We ran r2SCAN+U on tetragonal BeMnF4 [I41/a, no. 88] and found that its crystallographic density Dx is 3.95 g/cc and its E_compound − E_competing phases is 21 meV per atom.
When NaBrF4 [I4/mcm] is calculated with r²SCAN, the crystallographic density Dx is 3.50 g/cc, the E_compound − E_competing phases is -80 meV per atom and the cohesion energy is 2.66 eV per atom.
When cubic perovskite SrHfO3 is calculated with r²SCAN, the crystallographic density Dx is 7.47 g/cc, the E_compound − E_competing phases is 39 meV per atom and the cohesion energy is 6.95 eV per atom. In experiments on SrHfO3 (perovskite), the density is 7.74 g/cm³ (from unit-cell volume).
When rock-salt BP is calculated with PBE, the crystallographic density Dx is 3.44 g/cc, the E_compound − E_competing phases is 1063 meV per atom, the cohesion energy is 4.23 eV per atom and the D(EF) is 0.37 per eV per atom. Experiment gives BP (F-43m) a cohesive energy of 984 kJ/mol (heats of formation). Experiment gives BP (cubic, F-43m) a density of 2.97 g/cm³ (theoretical density).
We ran HSE06 on tetragonal BaDy2PdO5 [P4/mbm, no. 127] and found that its crystallographic density Dx is 8.72 g/cc.
We ran r2SCAN+rVV10 on trigonal HfAs2O6F2 [P-3, no. 147] (no spin) and found that its crystallographic density Dx is 4.62 g/cc and its cohesion energy is 5.13 eV per atom.
When Fe2OF4 [P2/m] is calculated with r2SCAN+U, the crystallographic density Dx is 3.60 g/cc and the E_compound − E_competing phases is 32 meV per atom.
When triclinic Ti9O [P-1, no. 2] is calculated with PBE, the crystallographic density Dx is 4.64 g/cc, the cohesion energy is 5.62 eV per atom and the D(EF) is 1.02 per eV per atom.
We ran r²SCAN on CrFe2Ge2Sb [Amm2] and found that its crystallographic density Dx is 7.30 g/cc, its cohesion energy is 3.77 eV per atom and its D(EF) is 0.419 per eV per atom.
We ran r²SCAN on YCo4B4 [P42/nmc] and found that its crystallographic density Dx is 7.06 g/cc and its D(EF) is 0.292 per eV per atom.
When Zr2MoO6 [P-1] is calculated with r2SCAN+rVV10, the crystallographic density Dx is 5.69 g/cc, the E_compound − E_competing phases is 147 meV per atom and the cohesion energy is 7.00 eV per atom.
When orthorhombic FeRhAs [Pnma, no. 62] is calculated with r²SCAN, the crystallographic density Dx is 9.01 g/cc, the E_compound − E_competing phases is 187 meV per atom and the D(EF) is 0.52 per eV per atom.